At the derived from r2SCAN and from diffusion Monte Carlo on cohesion (with LDA's fixed nodes) level, α-B6O shows a DMC cohesive energy density of 0.864 eV/Å³.
According to derived from r2SCAN and from diffusion Monte Carlo on cohesion (with LDA's fixed nodes), AlBO3 [P21/c] has a DMC cohesive energy density of 0.858 eV/Å³.
At the derived from r2SCAN and from diffusion Monte Carlo on cohesion (with LDA's fixed nodes) level, B1 Be2 Li1 O4 [Pmn21] shows a DMC cohesive energy density of 0.862 eV/Å³.
At the derived from r2SCAN and from diffusion Monte Carlo on cohesion (with LDA's fixed nodes) level, B1 Be3 Li1 O5 [P21] shows a DMC cohesive energy density of 0.808 eV/Å³.